{"formula": "Sr3Au2In7", "sg": "R-3m", "xc": "r2SCAN", "ε_2 at 0.5 eV excluding the intraband (Drude) term": 85, "ε_2 at 0.75 eV excluding the intraband (Drude) term": 53, "ε_2 at 1 eV excluding the intraband (Drude) term": 41, "ε_2 at 1.25 eV excluding the intraband (Drude) term": 33, "ε_2 at 1.5 eV excluding the intraband (Drude) term": 27, "ε_2 at 2 eV excluding the intraband (Drude) term": 15}
{"formula": "Zr2MoPt", "sg": "P4/mmm", "xc": "r2SCAN", "ε_2 at 0.5 eV excluding the intraband (Drude) term": 57, "ε_2 at 0.75 eV excluding the intraband (Drude) term": 56, "ε_2 at 1 eV excluding the intraband (Drude) term": 43, "ε_2 at 1.25 eV excluding the intraband (Drude) term": 36, "ε_2 at 1.5 eV excluding the intraband (Drude) term": 30, "ε_2 at 2 eV excluding the intraband (Drude) term": 26}
{"formula": "FeRuAlSi", "sg": "F-43m", "xc": "r2SCAN", "ε_2 at 0.5 eV excluding the intraband (Drude) term": 47, "ε_2 at 0.75 eV excluding the intraband (Drude) term": 22, "ε_2 at 1 eV excluding the intraband (Drude) term": 9.4, "ε_2 at 1.25 eV excluding the intraband (Drude) term": 6.6, "ε_2 at 1.5 eV excluding the intraband (Drude) term": 8.2, "ε_2 at 2 eV excluding the intraband (Drude) term": 16}
{"formula": "Pd8SiTe2", "sg": "C2/m", "xc": "r2SCAN", "ε_2 at 0.5 eV excluding the intraband (Drude) term": 73, "ε_2 at 0.75 eV excluding the intraband (Drude) term": 44, "ε_2 at 1 eV excluding the intraband (Drude) term": 31, "ε_2 at 1.25 eV excluding the intraband (Drude) term": 26, "ε_2 at 1.5 eV excluding the intraband (Drude) term": 23, "ε_2 at 2 eV excluding the intraband (Drude) term": 17}